| compound | space group | system | theory | remark | isotropic ¹⁸¹Ta hyperfine coupling a [MHz] |
|---|---|---|---|---|---|
| o-HfO$_{2}$ | Pca2$_{1}$ | $\mathrm{Ta_{Hf}}$-$\mathrm{La_{Hf}}$ associate, charge -3, spin 1/2, about C1 symmetry, nucleus: Ta with 6 O at 2.00 to 2.39 Å and 1 Hf at 2.93 Å, part of the defect and with the most spin | PBEsol on HSE06 geometries | transition-metal guests' couplings missed their lab check; much of the isotropic part may be the PAW potential's error; the PAW potential made test molecules' isotropic parts too large; the electron may be partly the host's own; the orbital term is left out, and may be large; the isotropic part lacks core polarization | -91.3 |